Calculated properties

monoclinic HfO2 (P21/c), Li interstitial defect adjacent to Zr on the Hf site; HSE06 (remark: some electrons of Zr_Hf–Li_i(-1) may be the host's own; shallow levels aren't counted); min. stable charge state -1 e
quartz (SiO2) (P3221), N on the O site adjacent to N on the O site; HSE06 (remark: shallow levels aren't counted); min. stable charge state -2 e
alpha-Al2O3 (R-3c), H interstitial defect adjacent to Cl on the O site; HSE06 (remark: shallow levels aren't counted); min. stable charge state 0 e
4H-SiC, N interstitial defect adjacent to a N interstitial defect; HSE06 (remark: shallow levels aren't counted); min. stable charge state -2 e
monoclinic Ga1 In1 O4 Zn1 (P2/m), vacant Zn site adjacent to Al on the Ga site, long-range-ordered alloy; HSE06 (remark: Al_Ga–v_Zn can rearrange into a lower defect; shallow levels aren't counted); min. stable charge state -2 e
wurtzite GaN (P63mc), Sc on Ga's site next to interstitial Ga; HSE06 (remark: the host may rearrange around Sc_Ga–Ga_i(-1); shallow levels aren't counted); min. stable charge state -1 e
monoclinic Hf1 O4 Zr1 (Pc), La on the Hf site adjacent to Al on the Zr site, long-range-ordered alloy; HSE06 (remark: shallow levels aren't counted); min. stable charge state -2 e
sinoite (Si2N2O), vacant Si site; HSE06 (remark: v_Si(-4) may not be converged; v_Si can rearrange into a lower defect; shallow levels aren't counted); min. stable charge state -4 e
zinc blende ZnSe (F-43m), Cl on the Se site adjacent to Al on the Zn site; HSE06 (remark: the host may rearrange around Al_Zn–Cl_Se(0); shallow levels aren't counted); min. stable charge state 0 e
beta-Ga2O3 (C2/m), C on O's site next to a vacancy of O; HSE06 (remark: shallow levels aren't counted); min. stable charge state -2 e
cubic Sc2O3, scandium–oxygen divacancy; HSE06 (remark: shallow levels aren't counted); min. stable charge state -3 e
monoclinic ZrO2, Ti on the Zr site adjacent to Si on the Zr site; HSE06 (remark: some electrons of Si_Zr–Ti_Zr(-3) may be the host's own; shallow levels aren't counted); min. stable charge state -3 e
c-Si, Si interstitial adjacent to Au on a lattice site; HSE06 (remark: shallow levels aren't counted); min. stable charge state -1 e
rutile SnO2 (P42/mnm), Ga on Sn's site next to Ga on Sn's site; HSE06 (remark: shallow levels aren't counted); min. stable charge state -2 e
zinc blende GaP (F-43m), vacant Ga site adjacent to Zn on the Ga site; HSE06 (remark: Zn_Ga–v_Ga can rearrange into a lower defect; shallow levels aren't counted); min. stable charge state -4 e
zinc blende SiGe (F-43m), vacant Ge site adjacent to Sn on the Ge site, long-range-ordered alloy; HSE06 (remark: Sn_Ge–v_Ge(-2) can rearrange into a lower defect; shallow levels aren't counted); min. stable charge state -2 e
beta-Si3N4 (P63/m), C on the Si site adjacent to Al on the Si site; HSE06 (remark: shallow levels aren't counted); min. stable charge state -3 e
hexagonal La2O3, Si on the La site adjacent to Ge on the La site; HSE06 (remark: some electrons of Ge_La–Si_La(-4) may be the host's own; Ge_La–Si_La(-4) may not be converged; the host may rearrange around Ge_La–Si_La(-4); shallow levels aren't counted); min. stable charge state -4 e
c-In2O3, H interstitial defect adjacent to a vacant In site; HSE06 (remark: shallow levels aren't counted); min. stable charge state -2 e
rutile GeO2 (P42/mnm), H interstitial defect adjacent to a vacant Ge site; HSE06 (remark: v_Ge–H_i can rearrange into a lower defect; shallow levels aren't counted); min. stable charge state -3 e
ceria (CeO2), Sc on the Ce site; HSE06 (remark: shallow levels aren't counted); min. stable charge state -1 e
tetragonal Hf1 O4 Si1 (I41/amd), Ti on the Hf site adjacent to P on the Si site; HSE06 (remark: P_Si–Ti_Hf(-5) may not be converged; shallow levels aren't counted); min. stable charge state -5 e